Computed values

Q: What does scalar-relativistic MP2 give for a single gas-phase pair of neutral Zr and Bi atoms (head-on impact, CM-frame energies, lowest electronic state obtained) (remark: not checked against measurements; lacks spin-orbit coupling, which matters here)?
A: The internuclear separation at closest approach for E = 30 eV is 1.583 angstrom and the internuclear separation at closest approach for E = 100 eV is 1.274 angstrom.

Task: estimate the scalar-relativistic MP2 result for a single gas-phase pair of neutral Mg and Zr atoms (head-on impact, CM-frame energies, lowest electronic state obtained) (remark: not checked against measurements).
Answer: internuclear separation at closest approach for E = 3000 eV 0.3253 angstrom

Task: estimate the scalar-relativistic Hartree-Fock result for a single gas-phase pair of neutral He and Au atoms (head-on impact, CM-frame energies, lowest electronic state obtained) (remark: not checked against measurements).
Answer: internuclear separation at closest approach for E = 1 eV 1.856 angstrom, internuclear separation at closest approach for E = 3 eV 1.471 angstrom, internuclear separation at closest approach for E = 10 eV 1.161 angstrom, internuclear separation at closest approach for E = 30 eV 0.919 angstrom, internuclear separation at closest approach for E = 100 eV 0.673 angstrom and internuclear separation at closest approach for E = 300 eV 0.4805 angstrom

Task: estimate the scalar-relativistic Hartree-Fock result for an isolated pair of neutral Cl and Ga atoms (lowest electronic state found, head-on collision, by centre-of-mass energy) (remark: not checked against measurements).
Answer: internuclear separation at closest approach for E = 1000 eV 0.506 angstrom and internuclear separation at closest approach for E = 3000 eV 0.3347 angstrom